Simulation summary

Within MS1, AgPt₃Au₄Al₈ (P1, No. 1) (remark: doubtful: it includes the strain energy of another functional's geometry) is found to have an E_mix (ref. AgAuAl₂ and PtAuAl₂, both P1̄) of -7.922 meV/atom.